Simulation summary

With ωB97M-V//ωB97X-D3(BJ), we obtain for IrCl3 + CH3CH2I → Ir(C2H5)Cl3I (gas phase, oxidative addition) (remark: this method missed its lab check on activation energies; part of the path wasn't followed, so the barrier may be higher; strong spin-orbit coupling is left out; backside and radical paths weren't searched) a ΔH‡(298 K) relative to separated reactants on the singlet surface of -12.6 kJ mol⁻¹. With r2SCAN + T-matrix, we obtain for a Br dopant on an O site (BrO) in rock-salt magnesium monoxide (net charge +1 e) (remark: not checked against measurements; the defect's scattering is probably a little low; a charged defect's resonance can depend on the cell's size) a lowest-lying phonon scattering resonance frequency, phase-shift derived, sharp or broad of 5.2 THz. Calculations on an O atom (bonded to 2 In and 1 Ga; 2.89 Å from the defect) at an O vacancy holding one H (charge -1; as H on metal; the missing O was bonded to 1 In and 2 Ga; nearest metals Ga at 1.8 Å, In at 2.4 Å, Ga at 2.8 Å, In at 3.4 Å and Ga at 3.5 Å) in amorphous In-Ga-Zn oxide (In:Ga:Zn = 3:2:1) with DFT-r2SCAN (remark: not checked against measurements; a learned potential made the glass; it may ionize in a larger cell; metals trap two of the electrons, and in HSE06 such forms are almost never as stable as charge +1; without the cell's charged background, about 0.2 eV higher per unit of positive charge; with the core hole its sign may differ) yield an initial-state O 1s core-level shift (CLS) from the mean O binding energy in the defect-free film of 0.16 eV and an initial-state O 1s core-level binding energy shift relative to the same atom in the defect-free structure of -0.02 eV. With ωB97X-D3(BJ), we obtain for the product complex of the gas-phase protolysis NiClI + HI → NiI2 + HCl (triplet) an entropy difference ΔS vs. free reactants (298 K, 1 bar) of -111.2 J/(mol K), a net charge of the first reactant fragment from Hirshfeld population analysis of 0.05 e and a net spin population on the first reactant fragment of 1.82. Calculations on a Zn atom (bonded to 4 O at 1.96 to 2.12 Å) in amorphous oxide with a metal composition of In:Ga:Zn = 2:3:1 (quenched, defect-free, sample ID 7) with DFT-r2SCAN (remark: such values missed their lab check; a learned potential made the glass; the sign means little, as η is near 1) yield a ⁶⁷Zn quadrupolar coupling constant C_Q of 25.2 MHz and an asymmetry η_Q of the quadrupole coupling tensor of 0.98. With HSE06 on r2SCAN geometries, we obtain for an O atom (bonded to 1 In, 1 Ga and 1 Zn; 3.15 Å from the defect) at an O vacancy (charge +2; the missing O was bonded to 2 In and 2 Zn; nearest metals Zn at 2.2 Å, Zn at 2.2 Å, Ga at 2.7 Å, In at 2.8 Å and In at 2.9 Å) in amorphous oxide with a metal composition of In:Ga:Zn = 1:1:4 (remark: such values missed their lab check; a learned potential made the glass) a ¹⁷O quadrupole coupling constant (C_Q) of 3.63 MHz. Calculations on the transition state in the aqueous cleavage of Ge-Si in the GeH2(SiH3)-SiH3 model cluster of SiGe by the HF2⁻ ion (6 further explicit waters, etchant at 1 mol/L, direct path with no adduct; at this point: Si-F forms, Ge-F forms, Ge-Si breaks and H transfer) with ωB97M-V/SMD//B3LYP-D4 yield a Wiberg bond index of the Ge–Si bond to the leaving group of 0.16, a central Ge atomic charge (IAO) of 0.61 e, a leaving-silicon IAO charge of 0.01 e and a WBI(Ge–F, forming) of 0.48. Calculations on the gas-phase reaction Al(C2H5)2Cl + HCl → Al(C2H5)Cl2 + C2H6 with CCSD(T)//ωB97X-D3(BJ) (remark: the same calculation in ωB97M-V missed its lab check on activation energies) yield a ΔH‡(298 K) relative to separated reactants on the singlet surface of 5.7 kJ mol⁻¹. With r2SCAN+rVV10, we obtain for an F atom (bonded to C, and to Hf of the surface) of intact adsorbed CF2 on OH-terminated m-HfO2(-111) (terminal OH: 2.3 nm⁻², bridging OH: 2.3 nm⁻²) (surface coverage 0.76 nm⁻²) (remark: at best metastable, as a reacted form is lower; a bond of the surface opens) a F–C bond length of 1.43 angstrom, a length of the F-Hf bond to the substrate of 2.61 angstrom and a height h above the top non-H atom of the adsorbate-free slab of 0.6 angstrom. Calculations on the gas-phase protolysis Si(CH3)2(N(CH3)2)(OH) + H2O → Si(CH3)(N(CH3)2)(OH)2 + CH4 with CCSD(T)//ωB97X-D3(BJ) (remark: the same calculation in ωB97M-V missed its lab check on activation energies) yield a ΔH‡(298 K) relative to separated reactants on the singlet surface of 178.8 kJ mol⁻¹. Calculations on the reaction HCOOH* → HCO* + OH* on Ir(211) precovered with 1.6 acac per nm² (1.82 nm² cell, acac: acetylacetonate) with RPBE//rev-vdW-DF2 (remark: the layer has a lower arrangement that the search missed; counts from the reactant's rearranged layer; the top may be too high, as its layer is in a higher form than the reactant's; the search may have missed a lower arrangement of the layer) yield an E_a of the reverse step, with the products adsorbed apart as the reference of 1.65 eV. Calculations on a pair made of a Zn dopant on a Ga site and an As vacancy defect (ZnGa–VAs) in zinc-blende gallium monoarsenide in F-43m, No. 216 (charge -1, spin 1/2, about Cs symmetry, nucleus: Ga with 3 As at 2.49 Å, with the most spin) with DD-PBE0 on HSE06 geometries (remark: this charge is never the stable one) yield a net unpaired spin inside the atomic Voronoi polyhedron of 0.365 electrons. Calculations on an Al vacancy near the interface of pseudomorphic Al0.25Ga0.75N on GaN(0001) (4.2 Å into the Al0.25Ga0.75N from interface 1, the Ga face, (0001), of GaN against Al0.25Ga0.75N, at a site bonded to 4 N) with DFT-r2SCAN (remark: one site in one model; the defect moves or rebonds away from this site; the same calculation in HSE06 missed its lab check) yield an effective correlation energy U_eff at charge state +3 of 0.77 eV. With LDA on r2SCAN+rVV10 geometries, we obtain for a shorted capacitor of polar (Pca21) Hf0.5Zr0.5O2 (001) between Ta-ended TaN(111) electrodes (8 cation planes thick, ordered alloy, rock-salt TaN strained to fit the film, abrupt single-domain model, polarization counted from cubic fluorite, with 1/2 O added and 1/2 H added for each outermost cation at its top interface) (remark: not checked against measurements; an electrode reconstructed) an energy per unit area for upward polarization relative to downward of 0.14 J m-2. Calculations on the gas-phase reaction HfCl4 + SiH3OSiOSiH3 → Hf(SiCl(OSiH3)2)Cl3 (second reactant: a molecular model of a twofold Si, which is a silylene; surface modeled: silica) with transition-state theory with Eckart tunneling on PW6B95-D3(BJ)//ωB97X-D3(BJ) (remark: not checked against measurements; overstated, as the saddle lies below the reactants) yield a decadic logarithm of the reaction rate constant in cm³ per molecule per second at 300 °C in the high-pressure limit of -11.7 and a decadic logarithm of the reaction rate constant in cm³ per molecule per second at 400 °C in the high-pressure limit of -12.2. With r2SCAN ΔSCF on r2SCAN+rVV10 geometries, we obtain for a Cl atom (bonded to 2 Zr of the surface) of reacted SOCl2 (split into ClOS (on O and Zr) and Cl (on Zr)) on bare monoclinic ZrO2(-111) (coverage 0.75 per nm²) (remark: not checked against measurements; other products may be lower) a Cl 2p3/2 XPS chemical shift referenced to the Cl atom bonded to S in the free SOCl2 molecule of -3.10 eV, an initial-state component of the Cl 2p3/2 binding energy shift with respect to Cl bound to S in gaseous SOCl2 of -1.65 eV and a Cl 2p3/2 BE shift due to final-state effects, referenced to Cl bound to S in SOCl2 vapor of -1.45 eV.